compound  system  functional  remark  electron affinity [eV]
Sb<sub>2</sub>SnTe<sub>4</sub>  2D sheet  revPBE  -  4.08
AsIn<sub>2</sub>SbSe<sub>3</sub>Te<sub>3</sub>  2D sheet  DFT-LDA  -  5.24
Ga<sub>5</sub>InSeTe<sub>5</sub>  2D sheet, +0.75% equibiaxial in-plane strain  GGA-PBEsol  doubtful  3.87
Hf<sub>2</sub>Pt<sub>2</sub>S<sub>5</sub>Se<sub>3</sub>  2D sheet, +0.75% equibiaxial in-plane strain  HSE06@PBE  -  4.52
MoSSe  2D sheet  HSE06@PBE  doubtful  3.12
BrNSn<sub>2</sub>  2D sheet, uniaxial strain of +1.6% in the sheet plane, transverse to the shortest primitive vector  HSE06@PBE  -  4.58
S<sub>3</sub>SeW<sub>2</sub>  2D sheet  DFT-LDA  doubtful  3.94
SnCdTe2  sheet  GGA-PBE  doubtful  3.75
BiSb3Te6  sheet  RPBE+D3  -  4.01
hafnium zirconium sulfide HfZrS<sub>4</sub>  2D sheet  revPBE  -  5.14
rubidium niobium chloride RbNbCl<sub>6</sub>  2D sheet  HSE06@PBE  -  4.76
bismuth scandium telluride BiScTe<sub>3</sub>  2D sheet  GGA-PBE  doubtful  3.49